Q: What does HSE06 give for an N dangling bond (backed by three Ga) with added H near the interface of SiO2 on GaN(1-100) (1.0 Å from interface 1 on the GaN side) (remark: one site in one model; a lower structure may be missing; not checked against measurements)?
A: The binding energy (positive if bound) relative to interstitial H 5.7 Å into the GaN (Fermi level at the VBM of GaN) is 2.07 eV, the binding energy (positive if bound) relative to interstitial H 5.7 Å into the GaN (Fermi level at mid-gap of GaN) is 3.48 eV and the binding energy (positive if bound) relative to interstitial H 5.7 Å into the GaN (Fermi level at the CBM of GaN) is 2.59 eV.